{"compound": "Zr2V3Co", "space_group": "R-3m", "method": "DFT-r2SCAN", "unscreened free-carrier plasma energy ħω_p [eV]": 2.78, "smallest eigenvalue of the unscreened plasma frequency tensor [eV]": 2.68, "lowest plasmon energy [eV]": 9.57, "negative of the ratio of the real to the imaginary part of the permittivity at 633 nm": 0.25, "solar absorptivity of the opaque material [%]": 36, "light transmittance τv of a 10 nm layer [%]": 18}
{"compound": "Ir2NiGe", "space_group": "Fmmm", "method": "DFT-r2SCAN", "unscreened free-carrier plasma energy ħω_p [eV]": 2.29, "smallest eigenvalue of the unscreened plasma frequency tensor [eV]": 1.91, "negative of the ratio of the real to the imaginary part of the permittivity at 633 nm": 0.12, "solar absorptivity of the opaque material [%]": 38, "light transmittance τv of a 10 nm layer [%]": 17, "width of the hyperbolic frequency range [eV]": 0.00}
{"compound": "CaNi4Si4", "space_group": "I4/m", "method": "DFT-r2SCAN", "unscreened free-carrier plasma energy ħω_p [eV]": 2.87, "smallest eigenvalue of the unscreened plasma frequency tensor [eV]": 2.61, "lowest plasmon energy [eV]": 0.77, "extent of the optically clear region above the plasmon energy [eV]": 0.00, "solar absorptivity of the opaque material [%]": 52, "light transmittance τv of a 10 nm layer [%]": 17}
{"compound": "MgAu5Ga", "space_group": "P4/mmm", "method": "DFT-r2SCAN", "unscreened free-carrier plasma energy ħω_p [eV]": 7.89, "smallest eigenvalue of the unscreened plasma frequency tensor [eV]": 7.83, "negative of the ratio of the real to the imaginary part of the permittivity at 633 nm": 1.7, "solar absorptivity of the opaque material [%]": 19, "light transmittance τv of a 10 nm layer [%]": 33, "width of the hyperbolic frequency range [eV]": 0.00}
{"compound": "Ni3Sn2Se2", "space_group": "R-3m", "method": "DFT-r2SCAN", "unscreened free-carrier plasma energy ħω_p [eV]": 3.50, "smallest eigenvalue of the unscreened plasma frequency tensor [eV]": 2.71, "lowest plasmon energy [eV]": 17.49, "solar absorptivity of the opaque material [%]": 47, "light transmittance τv of a 10 nm layer [%]": 29, "width of the hyperbolic frequency range [eV]": 0.00}
{"compound": "CaMg8Ag4", "space_group": "I4/mmm", "method": "DFT-r2SCAN", "unscreened free-carrier plasma energy ħω_p [eV]": 5.18, "smallest eigenvalue of the unscreened plasma frequency tensor [eV]": 5.05, "lowest plasmon energy [eV]": 9.34, "negative of the ratio of the real to the imaginary part of the permittivity at 633 nm": 1.9, "solar absorptivity of the opaque material [%]": 18, "light transmittance τv of a 10 nm layer [%]": 37}
{"compound": "SrPtP2", "space_group": "Cmcm", "method": "DFT-r2SCAN", "unscreened free-carrier plasma energy ħω_p [eV]": 2.24, "smallest eigenvalue of the unscreened plasma frequency tensor [eV]": 1.75, "lowest plasmon energy [eV]": 15.62, "solar absorptivity of the opaque material [%]": 63, "light transmittance τv of a 10 nm layer [%]": 38, "width of the hyperbolic frequency range [eV]": 0.10}
{"compound": "RbYCu2Sb2", "space_group": "P-3m1", "method": "r2SCAN+rVV10", "unscreened free-carrier plasma energy ħω_p [eV]": 2.14, "smallest eigenvalue of the unscreened plasma frequency tensor [eV]": 0.29, "lowest plasmon energy [eV]": 0.73, "extent of the optically clear region above the plasmon energy [eV]": 0.31, "solar absorptivity of the opaque material [%]": 62, "light transmittance τv of a 10 nm layer [%]": 35}
{"compound": "HfNbBi", "space_group": "C2/m", "method": "DFT-r2SCAN", "unscreened free-carrier plasma energy ħω_p [eV]": 3.47, "smallest eigenvalue of the unscreened plasma frequency tensor [eV]": 2.18, "lowest plasmon energy [eV]": 18.00, "solar absorptivity of the opaque material [%]": 48, "light transmittance τv of a 10 nm layer [%]": 21, "width of the hyperbolic frequency range [eV]": 0.00}
{"compound": "La2Ni4Al3", "space_group": "Cmce", "method": "DFT-r2SCAN", "unscreened free-carrier plasma energy ħω_p [eV]": 2.56, "smallest eigenvalue of the unscreened plasma frequency tensor [eV]": 2.06, "lowest plasmon energy [eV]": 13.77, "negative of the ratio of the real to the imaginary part of the permittivity at 633 nm": 0.03, "solar absorptivity of the opaque material [%]": 42, "light transmittance τv of a 10 nm layer [%]": 23}
{"compound": "Sr2Ir4SnSb3", "space_group": "P-4m2", "method": "DFT-r2SCAN", "unscreened free-carrier plasma energy ħω_p [eV]": 3.47, "smallest eigenvalue of the unscreened plasma frequency tensor [eV]": 1.86, "lowest plasmon energy [eV]": 15.96, "negative of the ratio of the real to the imaginary part of the permittivity at 633 nm": 0.16, "solar absorptivity of the opaque material [%]": 44, "light transmittance τv of a 10 nm layer [%]": 37}
{"compound": "CaYAuIn", "space_group": "P4mm", "method": "DFT-r2SCAN", "unscreened free-carrier plasma energy ħω_p [eV]": 4.53, "smallest eigenvalue of the unscreened plasma frequency tensor [eV]": 3.97, "lowest plasmon energy [eV]": 11.68, "negative of the ratio of the real to the imaginary part of the permittivity at 633 nm": 0.15, "solar absorptivity of the opaque material [%]": 39, "light transmittance τv of a 10 nm layer [%]": 33}
{"compound": "Ag5In2Sn2", "space_group": "P-1", "method": "DFT-r2SCAN", "unscreened free-carrier plasma energy ħω_p [eV]": 5.66, "smallest eigenvalue of the unscreened plasma frequency tensor [eV]": 4.72, "lowest plasmon energy [eV]": 10.00, "negative of the ratio of the real to the imaginary part of the permittivity at 633 nm": 0.93, "solar absorptivity of the opaque material [%]": 21, "light transmittance τv of a 10 nm layer [%]": 16}
{"compound": "Nb6AuIn", "space_group": "Pm-3", "method": "DFT-r2SCAN", "unscreened free-carrier plasma energy ħω_p [eV]": 3.55, "lowest plasmon energy [eV]": 18.85, "negative of the ratio of the real to the imaginary part of the permittivity at 633 nm": 0.19, "solar absorptivity of the opaque material [%]": 34, "light transmittance τv of a 10 nm layer [%]": 16, "mean interband ε″ (800–2500 nm)": 56}
{"compound": "Sn3S", "space_group": "Pmm2", "method": "r2SCAN+rVV10", "unscreened free-carrier plasma energy ħω_p [eV]": 5.77, "smallest eigenvalue of the unscreened plasma frequency tensor [eV]": 5.49, "lowest plasmon energy [eV]": 14.84, "negative of the ratio of the real to the imaginary part of the permittivity at 633 nm": 0.28, "solar absorptivity of the opaque material [%]": 36, "light transmittance τv of a 10 nm layer [%]": 23}
{"compound": "Co3AuAl4", "space_group": "P4/mmm", "method": "DFT-r2SCAN", "unscreened free-carrier plasma energy ħω_p [eV]": 5.79, "lowest plasmon energy [eV]": 18.83, "solar absorptivity of the opaque material [%]": 46, "light transmittance τv of a 10 nm layer [%]": 33, "width of the hyperbolic frequency range [eV]": 0.00, "mean interband ε″ (800–2500 nm)": 12}
{"compound": "LaNi2In", "space_group": "Pmma", "method": "DFT-r2SCAN", "unscreened free-carrier plasma energy ħω_p [eV]": 3.60, "smallest eigenvalue of the unscreened plasma frequency tensor [eV]": 3.26, "lowest plasmon energy [eV]": 12.11, "negative of the ratio of the real to the imaginary part of the permittivity at 633 nm": 0.06, "solar absorptivity of the opaque material [%]": 39, "light transmittance τv of a 10 nm layer [%]": 25}
{"compound": "Sc5Ni4Pt", "space_group": "P4/mmm", "method": "DFT-r2SCAN", "unscreened free-carrier plasma energy ħω_p [eV]": 6.24, "smallest eigenvalue of the unscreened plasma frequency tensor [eV]": 5.80, "lowest plasmon energy [eV]": 13.00, "negative of the ratio of the real to the imaginary part of the permittivity at 633 nm": 0.28, "solar absorptivity of the opaque material [%]": 39, "light transmittance τv of a 10 nm layer [%]": 50}
{"compound": "Y2CoCdC", "space_group": "P4/mmm", "method": "DFT-r2SCAN", "unscreened free-carrier plasma energy ħω_p [eV]": 3.00, "smallest eigenvalue of the unscreened plasma frequency tensor [eV]": 2.80, "lowest plasmon energy [eV]": 14.19, "solar absorptivity of the opaque material [%]": 49, "light transmittance τv of a 10 nm layer [%]": 27, "width of the hyperbolic frequency range [eV]": 0.00}
{"compound": "La2RhSn6", "space_group": "Amm2", "method": "DFT-r2SCAN", "unscreened free-carrier plasma energy ħω_p [eV]": 3.60, "smallest eigenvalue of the unscreened plasma frequency tensor [eV]": 1.54, "lowest plasmon energy [eV]": 13.21, "solar absorptivity of the opaque material [%]": 44, "light transmittance τv of a 10 nm layer [%]": 26, "width of the hyperbolic frequency range [eV]": 0.00}
{"compound": "NbPdPt6", "space_group": "Fmmm", "method": "DFT-r2SCAN", "unscreened free-carrier plasma energy ħω_p [eV]": 3.98, "smallest eigenvalue of the unscreened plasma frequency tensor [eV]": 3.22, "negative of the ratio of the real to the imaginary part of the permittivity at 633 nm": 0.32, "solar absorptivity of the opaque material [%]": 30, "light transmittance τv of a 10 nm layer [%]": 14, "width of the hyperbolic frequency range [eV]": 0.00}
{"compound": "LaYPTe", "space_group": "R3m", "method": "r2SCAN+rVV10", "unscreened free-carrier plasma energy ħω_p [eV]": 2.86, "smallest eigenvalue of the unscreened plasma frequency tensor [eV]": 0.99, "lowest plasmon energy [eV]": 0.93, "onset of interband transitions [eV]": 0.95, "extent of the optically clear region above the plasmon energy [eV]": 0.02, "solar absorptivity of the opaque material [%]": 66}
{"compound": "Pr3Ni4Ge4", "space_group": "Immm", "method": "DFT-r2SCAN", "unscreened free-carrier plasma energy ħω_p [eV]": 3.49, "smallest eigenvalue of the unscreened plasma frequency tensor [eV]": 2.94, "lowest plasmon energy [eV]": 14.94, "negative of the ratio of the real to the imaginary part of the permittivity at 633 nm": 0.16, "solar absorptivity of the opaque material [%]": 47, "light transmittance τv of a 10 nm layer [%]": 42}
{"compound": "Ca2PtAl", "space_group": "R3m", "method": "r2SCAN+rVV10", "unscreened free-carrier plasma energy ħω_p [eV]": 4.37, "smallest eigenvalue of the unscreened plasma frequency tensor [eV]": 4.10, "lowest plasmon energy [eV]": 9.48, "negative of the ratio of the real to the imaginary part of the permittivity at 633 nm": 0.90, "solar absorptivity of the opaque material [%]": 32, "light transmittance τv of a 10 nm layer [%]": 51}